First-principles data

We ran r2SCAN+rVV10 on the band of the O-H stretch of OH bonded to Hf and Si (one mode per cell) at the reacting site after the step O-H* + Hf(OMe)4 → O-Hf(OMe)3* + MeOH on α-cristobalite SiO2(101) with 4.9 single silanols per nm² (1.6 nm² cell) (remark: such values missed their lab check in r2SCAN+rVV10; the product may have lower forms) and found that its harmonic wavenumber is 3680 cm⁻¹, its Morse-corrected vibrational frequency is 3487 cm⁻¹ and its harmonic frequency with H replaced by D is 2679 cm⁻¹.